Computed values

Si dangling bond (backed by two N and one O) with added F near the interface of Si2N2O on Si(001), z = 3.4 Å into amorphous Si₂N₂O, with z = 0 at interface 2 by HISS (remark: one site in one model; the site was built around H, so may be tight; a lower structure may be missing; not checked against measurements) -> binding energy of F relative to a free F atom (positive if bound), charge state 0 before and after binding 6.04 eV, Eb vs. free F atom (EF = EV of Si, positive if bound) 4.05 eV, BE relative to gas-phase atomic F (EF = (EC + EV)/2 of Si, positive = favorable binding) 4.75 eV, F binding energy with respect to the isolated atom, Fermi energy at the conduction-band edge of Si (positive if binding is favourable) 5.46 eV
MFM capacitor at V = 0 (film: Pca21 Hf₀.₅Zr₀.₅O₂ (001), both electrodes: Mo (110)), 8 cation planes thick, ordered alloy, bcc Mo strained to fit the film, abrupt single-domain model, polarization counted from cubic fluorite, with 1/6 O removed for each outermost cation at its top interface, polarized toward the top interface by PBEsol on r2SCAN+rVV10 geometries (remark: not checked against measurements) -> electric field in the film perpendicular to the interfaces (positive in the polarisation direction) -0.8 MV/cm
gas-phase reaction SbH2(NMe2) → SbH3 + MeN=CH2 by transition-state theory on ωB97M-V//PBE0-D3(BJ) (remark: not checked against measurements) -> lg(k∞/s⁻¹) at T = 200 °C -18.9, lg(k∞/s⁻¹) at T = 300 °C -13.3, lg(k∞/s⁻¹) at T = 400 °C -9.3
gaseous MoCpH, name: (cyclopentadienyl)hydridomolybdenum by ωB97M-V//ωB97X-D3(BJ) (remark: a ground state's spin is unsure) -> ΔE_elec (quintet − triplet) 0.09 eV
GaMe3 adsorbed on hydroxylated α-Al2O3(0001), with 15.3 bridging OH per nm², coverage 0.73 per nm², intact by RPBE-D3//r2SCAN+rVV10 (remark: not checked against measurements) -> electronic adsorption energy ΔE_ads, exothermic negative -1.00 eV
gas-phase dissociation MoOCl(NMe2)⁺ → MoOCl + NMe2⁺ by ωB97M-V//ωB97X-D3(BJ) (remark: not checked against measurements; a ground state's spin is unsure; the ion is taken intact, though it has a lower isomer) -> dissociation energy at 0 K 4.64 eV
the reaction C2H2* → CHC* + H* on Al-terminated θ-CuAl2(001) precovered with 13.7 O per nm², 1.46 nm² cell by harmonic transition-state theory on RPBE//rev-vdW-DF2 (remark: the surface itself rearranges; the layer rearranges into a lower form than its reference; the layer has a lower arrangement that the search missed; counts from the reactant's rearranged layer; may include a further rebuilding of the surface) -> log10 of the reverse rate constant in s⁻¹ at 300 °C, per site at unit coverages -13.9
the gas-phase dissociative electron attachment e⁻ + Ta(SiH3)Cl4 → Ta(SiH3)Cl3 + Cl⁻ by ωB97M-V//ωB97X-D3(BJ) (remark: not checked against measurements) -> thermochemical threshold at 0 K 0.21 eV
amorphous Ga-Zn oxide (Ga:Zn = 1:2), Zn atom (bonded to 4 O; 3.69 Å from the defect) at an O vacancy holding two H (charge +2; as one H on metal and a hydroxyl; the missing O was bonded to 2 Ga and 1 Zn; nearest metals Ga at 1.8 Å, Ga at 1.9 Å, Zn at 2.3 Å, Zn at 2.7 Å and Zn at 3.6 Å) by LAK on r2SCAN geometries (remark: such values missed their lab check; a learned potential made the glass) -> ⁶⁷Zn quadrupole coupling constant (C_Q) 10.5 MHz
P-segregated Ru(0001)/α-quartz SiO₂(0001) coincidence interface, O-terminated, 1 solute per 0.82 nm², 13:4 surface unit cell match, twist angle 13.9°, SiO₂ strain -0.9% and -0.9% by RPBE (remark: not checked against measurements; an idealized interface, with no sites tried inside the SiO2) -> energy change on moving the solute from a substitutional site in bulk Ru to the most stable segregation site -1.85 eV
SnNi₂Zr₂ [P4/mbm], relaxed using the r2SCAN functional by r2SCAN with spin–orbit coupling + Boltzmann transport with a constant relaxation time (remark: the same calculation in r2SCAN missed its lab check on Hall coefficients for a constant mean free path; the mean Hall coefficient's sign depends on the scattering that is assumed; so anisotropic that a polycrystal's value can lie far from the mean) -> low-field Hall coefficient R0 for H ∥ a at T = 295 K 0.998 ×10⁻¹⁰ m³/C, ordinary weak-field Hall coefficient at 295 K with the field along the c axis (negative for electron-like carriers) -4.55 ×10⁻¹⁰ m³/C, directional mean of the ordinary Hall coefficient for ωcτ ≪ 1 at 295 K (RH < 0 for electrons) -0.852 ×10⁻¹⁰ m³/C
a-HfO₂ with an OH site density of 6.7 sites/nm², bis(cyclopentadienyl)dimethylhafnium adsorbed on a full inhibitor layer of trimethoxy(propyl)silane (bound by Si(nPr)(OMe)3 + H* → SiC5H13O2* + CH4O; 2.5 per nm²), less one molecule per cell,, 1.19 nm² periodic slab, gas held at 10 Pa by transition-state theory on ωB97M-V//r2SCAN+rVV10 (remark: not checked against measurements; one patch of a glass that a learned potential made; with estimated vibrations) -> lg θeq for molecular adsorption at 250 °C, with no reactions considered -3.3
N–Si bond scission of SiN* to N* + Si* over Ru(101̄5) by r2SCAN+rVV10//rev-vdW-DF2 (remark: not checked against measurements) -> ΔE_rxn (species adsorbed separately) -0.74 eV
bixbyite In2O3 [Ia-3], W on In's site next to interstitial O, charge +3, on the In site with 6 O at 2.13 to 2.23 Å, atom: In with 6 O at 2.08 to 2.39 Å, 3.4 Å from the defect by r2SCAN ΔSCF (remark: such values missed their lab check, which had only other elements) -> In 3d core-level shift relative to the same site in the perfect crystal 1.27 eV, In 3d core-level binding energy shift relative to the average over In sites in the perfect crystal 1.28 eV, initial-state contribution to the In 3d core-level shift relative to the same site in the perfect crystal 1.30 eV, final-state relaxation contribution to the In 3d BE shift from the perfect-lattice value at the same site -0.03 eV
O₂ molecule at an interstitial site in amorphous InGaZnO with an In:Ga:Zn ratio of 2:1:1, site: beside a void, species at charge 0: triplet O₂, metal bonds: Zn at 2.43 Å for one O, none for the other O by HISS (remark: a learned potential made the glass; not checked against measurements, and a related check on crystals missed; one site in one model) -> transition level (0/−2) below Ec 0.87 eV, acceptor level (0/−1) below Ec 0.55 eV, double acceptor level (−1/−2) below Ec 1.19 eV
reaction GeBr₂I₂(g) + e⁻ → GeBr₂I(g) + I⁻(g) by r2SCAN-D4//ωB97X-D3(BJ) (remark: not checked against measurements) -> thermochemical threshold at 0 K -0.75 eV
S_Nb in NbSi₂(101̄2) (Si-terminated, site depth 3.3 Å), structural relaxation displaces sulfur from the site by rev-vdW-DF2 (remark: this method missed its lab check on pure metals; metastable, as a structure with a displaced host atom lies lower) -> S-for-Nb substitutional energy with μ(S) = E(H₂S, gas) − E(H₂, gas) and μ(Nb) = E(solid Nb) per atom 3.39 eV, E_seg (vs. equivalent site 4.1 Å deep, negative when this site is preferred) -0.37 eV
Al (aluminium) [Fm3̄m], pair of substitutional tantalum (replacing aluminum) and interstitial oxygen atoms, 108-site cell, d_pair = 3.49 Å, 2 host neighbors in common, CN(O–Al) = 4 by DFT-r2SCAN -> change in relaxation volume upon pair formation 0.9 Å³, greatest distance moved by a host atom 0.21 Å, q_Bader(Ta) -1.01 e, d_min(Ta-Al) 2.78 Å, Ta off-site displacement 0.07 Å, q_Bader(O) -1.86 e
gas-phase H + PtF₆ abstraction product complex before dissociation into PtF₅ and HF, spin-1/2 state by r2SCAN-D4//ωB97X-D3(BJ) (remark: not checked against measurements; strong spin-orbit coupling is left out) -> enthalpy minus the summed enthalpies of the isolated reactants, all at 298 K -390.7 kJ/mol
polar orthorhombic (Pca21) ZrO₂ with Y on 12.5% of the cation sites and Mo on 6.25% of the cation sites, cell and ions relaxed to zero stress, single Zr₂₆Y₄Mo₂O₆₄ SQS cell by r2SCAN+rVV10 -> cell volume normalized per cation site 34.54 Å³, mean polar displacement of the anions from their fluorite sites 0.264 Å
bare (001) face of TiSi₂ in the C54 structure (Strukturbericht notation), MoO2Cl2 adsorbed on a full inhibitor layer of acetylacetone (enol) (bound by Hacac → C5H7O2* + H*; 2.6 per nm²), supercell area of 1.57 nm² by optB88-vdW//r2SCAN+rVV10 (remark: not checked against measurements; the adsorbed precursor is ionized, so this holds only at about one per cell; the slab has a lower form) -> energy of molecular adsorption, with negative values meaning bound -0.99 eV
bond cleavage in adsorbed MoOBr₃ yielding MoOBr₂* + Br* on the Mo/Si termination of tetragonal MoSi₂(110) by optB88-vdW//rev-vdW-DF2 (remark: this method puts whole depositions too far uphill) -> ΔE_rxn (species adsorbed separately) 0.02 eV
gas-phase dipolar dissociation e⁻ + GeH₂F → GeH₂⁺ (ion–neutral complex) + F⁻ + e⁻ by ωB97M-V//ωB97X-D3(BJ) (remark: not checked against measurements) -> thermochemical threshold at 0 K 9.55 eV
two-atom system of uncharged N and Ti in free space, lowest-lying state found, taken as positive with the positive pole at Ti by scalar-relativistic r2SCAN -> dipole moment at a separation of 1.4 Å 2.25 D
HfZrO₄ (hafnium zirconate) [Pc], Zr monovacancy, ferroelectric orthorhombic phase with alternating (001) planes of Hf and Zr, q = -3, S = 1/2, near-C1 symmetry by DFT-HSE06 (remark: this charge is never the stable one) -> net spin magnetization summed over all Hf sites 0.00 electrons, net spin magnetization summed over all O sites 1.02 electrons, net spin magnetization summed over all Zr sites -0.02 electrons
Ru at the Ir(111)/α-quartz SiO₂(0001) coincidence interface with O-terminated SiO₂, 1 solute per 0.83 nm², 13:4 surface unit cell match, twist angle 13.9°, SiO₂ strain -0.4% and -0.4% by DFT-r2SCAN (remark: not checked against measurements; an idealized interface, with no sites tried inside the SiO2; the partner has distorted; the fracture surfaces are metastable; the bare oxygen-rich face may have a lower form) -> solute segregation energy to the free Ir fracture surface relative to a substitutional site in bulk Ir (negative if bound) -0.11 eV
monoclinic (P21/c) ZrO₂ with La on 6.25% and Si on 3.12% of cation sites and compensating vacancies on 1.56% of O sites, cell and ions relaxed to zero stress, single Zr₂₉La₂SiO₆₃ SQS cell by DFT-HSE06 -> average clamped static dielectric constant 20.0, lowest principal static κ at fixed strain 17.0, middle principal static relative permittivity at fixed strain 20.4, highest principal static relative permittivity at constant strain 22.6
amorphous In-Ga-Zn oxide (In:Ga:Zn = 5:1:6), In atom (neighbours O at 2.13, 2.18, 2.24, 2.27 and 2.27 Å; H at 1.84 Å; nearest metal Zn at 2.85 Å; 1.84 Å from the defect) at interstitial H (charge -1; as H on metal; nearest metals In at 1.8 Å, Zn at 2.2 Å, Zn at 2.5 Å, Zn at 3.2 Å and In at 3.3 Å) by HSE06 ΔSCF on r2SCAN geometries (remark: not checked against measurements; a learned potential made the glass; usually not the lowest form at this charge; without the cell's charged background, about 0.2 eV higher per unit of positive charge) -> EB(In 3d) − ⟨EB(In 3d, defect-free film)⟩ -0.60 eV
reactant complex for MoCl₅ + Si(OOH)(OSiH₃)₃ → Mo(OOSi(OSiH₃)₃)Cl₄ + HCl in the gas phase, doublet; second reactant: a molecular model of a hydroperoxide; surface modeled: silica by ωB97X-D3(BJ) -> relative entropy at 298 K and 1 bar (vs. separated reactants) -218.4 J/(mol K), molybdenum–oxygen interatomic distance for the additional bond joining the reactants 2.26 Å, Mo-O MBO (additional reactant–reactant bond) 0.24, Hirshfeld group charge Q of the atoms originating from the first reactant -0.01 e, spin density summed over the first reactant's atoms 0.98
two-atom system of uncharged Mo and Cd in free space, spin-polarized (unrestricted), lowest state found by scalar-relativistic r2SCAN -> twice the total spin projection (2S_z) at 1.4 Å 4, twice the total spin projection (2S_z) at 1.5 Å 4, twice the total spin projection (2S_z) at 1.6 Å 4, twice the total spin projection (2S_z) at 1.8 Å 6, twice the total spin projection (2S_z) at 2 Å 6, twice the total spin projection (2S_z) at 2.2 Å 6
CoSi₂ (cobalt disilicide), [112̄]-oriented open step edge on the (111) face, fluorite-type, no reconstruction, one-trilayer-high step from the (375) vicinal surface, 9.4 Å wide terraces with full Si-Co-Si termination, edge termination ranked third in stability by PBEsol at the midpoint of the chemical potential range, minimum coordination number 4 (on Co), Si-deficient by 1 atom per period with respect to the crystal and its terraces by LDA on rescaled PBEsol geometries (remark: the same calculation in r2SCAN+rVV10 missed its lab check) -> step formation energy per period at chemical potentials midway between the elemental limits 2343 meV, step energy per unit length at chemical potentials midway between the pure-element limits 361.9 meV/Å, formation energy per step period at the chemical potential of elemental cobalt 1882 meV, formation energy per step period at the chemical potential of elemental silicon 2805 meV
wurtzite GaN [P63mc], N on Ga's site, charge +2, Cs symmetry, local vibrational mode: the highest of 7, mainly a stretch of N-N by PBEsol at r2SCAN's lattice -> ν_harm 1145 cm^-1